Simulation summary

compound  symmetry  system  method  remark  result
MgPb₄S₄Se  Imm2, no. 44  -  DFT-PBEsol  -  CBM effective mass 0.20 m_0
BiRhBr₆  C2, no. 5  free-standing 2D crystal, number of layers: 3  TM  doubtful  directionally averaged hole effective mass (harmonic mean) 3.068 m_0
Mg₂AgInS₄  I4̄2m, no. 121  bismuth-on-magnesium substitution, substitution level 1/10  r2SCANh  -  calculated width of the largest electronic gap close to EF 2.438 eV; maximum local spin moment 0.030 μB
CaFeIrP₂  I4̄m2, no. 119  (100) slab, thickness t = 7.8 Å  DFT-r2SCAN  doubtful: the cells may differ in a second way, such as a distortion that only some of them made, so their differences needn't come from the stated change  surface energy 1.4 J/m2